DFT results

At the r2SCAN+rVV10 level, C substituting for Si at the coincidence interface of C54 TiSi2(001) with two sheets of graphene (substituting for Si 2.4 Å from the interface plane, one solute atom per 0.59 nm², matched at 1:4 surface cells, rotated by 0.1°, graphene strained by -2.8% and -3.4%, with a the shortest axis and c the longest) (remark: not checked against measurements; an idealized interface, with no sites tried inside the graphene) shows a segregation energy from its most stable form, off the lattice sites beside an empty Si site, in bulk TiSi2 (negative if bound) of -1.94 eV.